Hf0.5Zr0.5O2:(Y,Ta) in the polar Pca2₁ phase, on 6.25% and 6.25% of cation sites respectively (epitaxially strained to the (001) plane of the polar phase at +2% biaxial strain, in its own lowest-energy orientation, single Hf14Zr14Y2Ta2O64 SQS) was studied in r2SCAN+rVV10 (remark: not checked against measurements), where its shortest edge of the pseudocubic cell equals 4.992 Å, its middle edge of the pseudocubic cell equals 5.151 Å and its longest edge of the pseudocubic cell equals 5.361 Å.